DFT results

r2SCAN meta-GGA run on monoclinic Al(TeO3)F [No. 14] finished: mean longitudinal polar phonon = 71 meV
r2SCAN meta-GGA run on half-Heusler ZrCoSb [F-43m] finished: mean longitudinal polar phonon = 36 meV
r2SCAN meta-GGA run on Sr4AlNbO8 [P21/c] finished: mean longitudinal polar phonon = 52 meV
r2SCAN meta-GGA run on Ti2Ru3Sb2 [R3m] finished: mean longitudinal polar phonon = 36 meV
r²SCAN+rVV10 and r²SCAN run on orthorhombic SiS2 [Ibam] finished: mean longitudinal polar phonon = 67 meV
r2SCAN meta-GGA run on Y3CuSnS7 [P63] finished: mean longitudinal polar phonon = 35 meV
r²SCAN+rVV10 and r²SCAN run on rhombohedral Sb2Se2S [No. 160] finished: mean longitudinal polar phonon = 22 meV
r²SCAN+rVV10 and r²SCAN run on tetragonal magnesium indium telluride [No. 82] finished: mean longitudinal polar phonon = 22 meV
r2SCAN meta-GGA run on CaTa4O11 [P6322] finished: mean longitudinal polar phonon = 80 meV
r²SCAN+rVV10 and r²SCAN run on monoclinic lanthanum copper magnesium telluride LaCuMgTe3 [No. 11] finished: mean longitudinal polar phonon = 22 meV
r²SCAN+rVV10 and r²SCAN run on cubic CsSnBr3 [Pm-3m] finished: mean longitudinal polar phonon = 20 meV
r2SCAN meta-GGA run on rhombohedral AlSiP [No. 160] finished: mean longitudinal polar phonon = 58 meV